Calculated properties

With PBEsol+D3(BJ), we obtain for Mg$_4$SnZnO$_6$ (No. 10) (remark: doubtful: it includes the strain energy of another functional's geometry) a formation energy of -2.29 eV per atom.
Calculations on GaZn (No. 123) with LDA yield a density of states within about 0.2 eV of the Fermi level of 0.373 states/eV per atom.